DFT results

substrate-free ZrO2 film with a thickness of 8 cation layers, cut parallel to the (101) plane of the polar Pca21 crystal, polar direction [001], 1×2 periodicity, adsorbed F⁻ (positive face) and F substituting for lattice O (negative face), each at 3 per 74 Å² cell
functional: r²SCAN+rVV10
remark: not checked against measurements
mean bond length of F bound to 1 cation (at the polarization's positive face): 1.92 Å
mean Bader charge of F bound to 1 cation (at the polarization's positive face): -0.71 e
mean bond length of F bound to 2 cations (at the polarization's positive face): 2.23 Å
mean Bader charge of F bound to 2 cations (at the polarization's positive face): -0.78 e
mean bond length of O bound to 2 cations (at the polarization's positive face): 2.01 Å
mean Bader charge of O bound to 2 cations (at the polarization's positive face): -1.26 e